DFT results

1. Rb (Fm-3m, no. 225): r²SCAN absorption cross section per particle volume (C_abs/V) for a small sphere immersed in water, 400 to 700 nm 33 μm²/μm³, absorption cross section per particle volume (C_abs/V) for a small sphere immersed in water, 700 to 1350 nm 72 μm²/μm³